HF cleavage of the Si-O bond in Si(CH2OH)(OH)2-OSiH3, a cluster model of a low-k film or silane monolayer, in aqueous solution (with 3 extra explicit water molecules and 1 M etchant, via an associative route) was studied in r2SCAN-D4/SMD//B3LYP-D4 (remark: this method missed its lab check), where its Gibbs energy change ΔG for forming the prereaction complex from the separated reactants at 25 °C equals 10.8 kJ/mol, its free energy of the Si–F bond-forming transition state TS1 relative to the isolated reactants at 25 °C equals 39.0 kJ/mol, its G(first intermediate, adduct) − G(separated reactants) at 25 °C equals 29.0 kJ/mol, its relative Gibbs energy of TS2 (2 H transfers, 25 °C, separated reactants = 0) equals 28.9 kJ/mol, its Gibbs energy ΔG of the 2nd intermediate (addition complex) relative to the infinitely separated reactants at 25 °C equals 31.8 kJ/mol and its TS3 free energy vs. free reactants (Si-O bond rupture, 25 °C) equals 37.1 kJ/mol.
Si-O bond breaking by H3PO4(aq) in SiO2 modeled as a Si(OH)3-OSiH3 cluster (with 6 extra explicit water molecules and 1 M etchant, via an associative route) was studied in ωB97M-V/C-PCM//B3LYP-D4 (remark: this method missed its lab check), where its Gibbs energy change ΔG for forming the prereaction complex from the separated reactants at 25 °C equals 19.8 kJ/mol, its free energy of the Si–O bond-forming transition state TS1 relative to the isolated reactants at 25 °C equals 66.5 kJ/mol, its G(first intermediate, adduct) − G(separated reactants) at 25 °C equals 61.0 kJ/mol, its TS3 free energy vs. free reactants (Si-O bond rupture, 25 °C) equals 72.8 kJ/mol and its relative free energy of the product complex (PC) at 25 °C, with the sum of the isolated reactants set to zero equals 48.3 kJ/mol.